When trigonal LiAgF6 (P-31c) is calculated with HSE06 hybrid DFT, the calculated minimum direct band gap is 3.61 eV and the bandgap calculated with spin–orbit coupling (SOC) is 3.61 eV.
When BaZrP2 (I4/mcm) is calculated with r2SCAN meta-GGA, the E_form is -1.09 eV/atom.